First-principles data

When a substitutional Ti impurity at the Mg site in ordered Mg0.125Zn0.875Se (space group #216) (an ordered alloy, with the pure elements as reservoirs) is calculated with HSE06 hybrid DFT (remark: a hybrid suits this metal reservoir poorly; not checked against measurements), the formation energy with Fermi level in mid gap is 0.54 eV, the most stable charge with Fermi level in mid gap is 1 e, the formation energy with Fermi level at valence band top (charge +2) is -1.10 eV, the formation energy with Fermi level at valence band top (charge +1) is -0.71 eV and the formation energy with Fermi level at valence band top (charge 0) is 0.81 eV. When Si at the Σ = 9 (221)[1-10] symmetric tilt grain boundary in fcc Cu (1.3 solute atoms per nm²) is calculated with r2SCAN meta-GGA (remark: this method missed its lab check), the segregation energy from its most stable site in bulk Cu (negative if bound) (most stable site) is -0.22 eV. When single W atom on freestanding 1T-PtS2 monolayer with two S vacancies at nearest sites on opposite faces (at the transition state for passing through) is calculated with r2SCAN+rVV10, the deformation energy of the sheet is 5.28 eV. We ran r2SCAN on r2SCAN+rVV10 geometries on a surface N atom (bonded to H and Si, and to Ti of the adsorbate; accepting an H bond from N, donating an H bond to N; level with the adsorbate-free surface's top heavy atom) beside the adsorbed product of the step N-Ti(NMe2)3* + NH3 → N-Ti(NH2)(NMe2)2* + HNMe2 (earlier: Ti(NMe2)4 binds at N-H and loses NMe2 as HNMe2) on β-Si3N4(0001) with 6.0 NH2 and 6.0 NH per nm² (coverage 0.67 per nm²) (remark: the product may have lower forms) and found that its Bader charge of N (ground state) is -1.78 e and its Bader charge of N (with the core hole, counting its charge) is -1.48 e. When MoOCl3 (space group P21/c) is calculated with rev-vdW-DF2 (remark: has imaginary modes; open d shells are described poorly without a U; only collinear orders in a small cell were searched), the net magnetic moment per formula unit is 0.00 μB and the largest atomic moment is 0.78 μB. When Ti6Ge5 (space group #72) (r2SCAN structure, axes c < a < b) is calculated with r2SCAN meta-GGA, the ballistic conductance per area (across the (111) plane) is 0.405 ×10¹⁵ S/m². When the reaction C2H5* + H* → C2H6(g) (recombinative desorption) at two bonded surface atoms (Ga-C2H5 and N-H) on otherwise clean GaN(11-20) (1.14 nm² cell) is calculated with transition-state theory on HSE06-D3(BJ)//r2SCAN+rVV10 (remark: r2SCAN+rVV10 missed its lab check on barriers), the log10 of the rate constant of crossing the barrier in s⁻¹ (700 °C) is 3.0, the log10 of the rate constant of crossing the barrier in s⁻¹ (900 °C) is 4.7 and the log10 of the rate constant of crossing the barrier in s⁻¹ (1100 °C) is 6.0. When a Zn atom (bonded to 4 O; 3.66 Å from the defect) at an O vacancy (charge 0; the missing O was bonded to 4 Zn; nearest metals Zn at 1.5 Å, Zn at 1.8 Å, Zn at 1.9 Å, Zn at 3.2 Å and Zn at 3.3 Å) in amorphous indium gallium zinc oxide with an atomic ratio of In:Ga:Zn = 1:1:4 is calculated with LAK on r2SCAN geometries (remark: such values missed their lab check; a learned potential made the glass), the quadrupole coupling C_Q of ⁶⁷Zn is 11.0 MHz. We ran RPBE ΔSCF on r2SCAN+rVV10 geometries on a C atom (in C10H24N3W; bonded to N and 3 C; one of 2 alike) of reacted W(NtBu)2(NMe2)2 (split into C10H24N3W (on Ru) and C2H6N (on Ru)) on Ru(0001) (clean surface) (coverage 0.63 per nm²) (remark: its lab check passed, but had no case like this; other products may be lower) and found that its core-level C 1s binding energy (from the Fermi level, calibrated to one measured line) is 285.89 eV. We ran binary-encounter-Bethe (BEB) theory on Hartree-Fock orbitals with an ωB97M-V threshold on gaseous CCl2Br2 (name: dibromodichloromethane) (remark: not checked against measurements) and found that its total electron-impact ionization cross section at 100 eV is 14.4 Å², its total electron-impact ionization cross section at 200 eV is 11.1 Å², its total electron-impact ionization cross section at 500 eV is 6.32 Å² and its total electron-impact ionization cross section at 1000 eV is 3.78 Å². We ran CCSD(T)//ωB97X-D3(BJ) on the gas-phase ion-pair formation e⁻ + Si(vinyl)Cl → SiCl⁺ + C2H3⁻ + e⁻ (remark: not checked against measurements) and found that its thermochemical threshold energy at 0 K is 10.22 eV. We ran r2SCAN+rVV10 on a freestanding (011)-oriented monoclinic HfO2 (P21/c) thin film with a thickness of 8 cation layers (bare) (remark: not checked against measurements) and found that its mean cation Bader charge in cation layer 1 (counted from the surface, mean of both faces) is 2.58 e, its mean cation Bader charge in cation layer 2 (counted from the surface, mean of both faces) is 2.64 e, its mean cation Bader charge in cation layer 3 (counted from the surface, mean of both faces) is 2.65 e and its mean cation Bader charge in cation layer 4 (counted from the surface, mean of both faces) is 2.65 e. We ran r2SCAN+rVV10 on one H2O molecule in amorphous SiOCN with 11% H (modelled as Si40O40N18C10H14) (at one cell's bottleneck, in a ring of 7 Si, 2 N and 5 O atoms, centred 1.33 Å from the nearest atom of the undisturbed glass, closest contact H to O 1.40 Å, at the transition state) (remark: the glass is a bond-switching model; for the intact gas, which may also react with the glass) and found that its harmonic wavenumber of the guest with the glass held still (highest mode) is 3490 cm-1, its harmonic wavenumber of the guest with the glass held still (2nd highest mode) is 2870 cm-1, its harmonic wavenumber of the guest with the glass held still (3rd highest mode) is 1660 cm-1, its harmonic wavenumber of the guest with the glass held still (4th highest mode) is 1050 cm-1, its harmonic wavenumber of the guest with the glass held still (5th highest mode) is 860 cm-1 and its harmonic wavenumber of the guest with the glass held still (6th highest mode) is 620 cm-1. When the Σ5 (110)/(7-10)[001] asymmetric tilt grain boundary in bcc W is calculated with RPBE (remark: not checked against measurements), the work of separation is 4.29 J/m². We ran r2SCAN+rVV10 on a free-standing (01-12) film of 8 cation layers cut from α (corundum, R-3c) Ga2O3 (indexed on a 5.0 × 5.0 × 13.4 Å cell, with 3 H2O taken up on each face per 27 Å² cell) (remark: not checked against measurements) and found that its mean Bader charge of H2O bound to no cations (at the surface) is 0.00 e. When the gas-phase reaction SiH2(CH3)2 → Si(CH3)2 + H2 is calculated with optB88-vdW//PBE0-D3(BJ) (remark: the same calculation in ωB97M-V missed its lab check on main-group barriers), the activation enthalpy at 298 K (one step) is 251.6 kJ/mol.